{"formula": "trigonal Y3GaAl2N6", "sg": "P3m1, no. 156", "case": "in the In3GaAl2N6 lattice", "xc": "DFT (PBEsol)", "mean distance to the nearest neighbour [Å]": 1.962, "mean distance from the Y site to its 4 nearest neighbours [Å]": 2.142}
{"formula": "orthorhombic InGaAsSb", "sg": "Pmm2, no. 25", "case": "+0.75% isotropic strain within the (010) plane", "xc": "PBEsol+D3(BJ)", "volume [Å³/atom]": 27.7}